First-principles data

Formula & Space group & Case & measured & Method & Remark & Result \\
\hline
SSeZr & #156 & 2D sheet, 3-layer stack & - & PBE+D3(BJ) & doubtful & E$_{vac}$ − E$_{VBM}$ 5.77 eV \\
rhombohedral bismuth & - & (0001)-oriented surface, 3.9-Å-thick slab & bulk Bi (R-3m): smallest direct gap = 0.01 eV (0 K, L-point gap of a semimetal, indirect band overlap) & DFT-PBEsol & - & computed band gap 0.49 eV \\
LiMgPdSn-type AlCoFeV & - & (110)-oriented surface, 6.0-Å-thick slab & - & DFT-r2SCAN & doubtful & density of states N(E) averaged over approximately E$_{F}$ ± 0.2 eV 0.700 states/eV per atom; spin polarization near the Fermi level -38.61 %; maximum site-projected spin moment 2.233 μ_B \\
ordered Sn$_{0.5}$Ge$_{0.5}$ & #51 & (001)-oriented surface, 6.3 Å slab, dangling bonds saturated with H & - & rVV10 & - & computed band gap 0.38 eV \\